Simulation summary

crystal; space group; system; theory; γ (relative to bulk and molecular H2) [J/m2]
BC8 Ge(110) surface; -; film thickness: 7.5 Å, termination: H; PBE; 0.397
Ge3Si; P-4m2; (100) surface, 13.9 Å film, hydrogen-capped; PBEsol; 0.317